## ordered W$_{0.75}$Mo$_{0.25}$Ta$_{2}$ [Immm, orthorhombic], at 16 GPa
r2SCAN results
lowest optical phonon at the zone centre (negative if imaginary): 111.4 cm⁻¹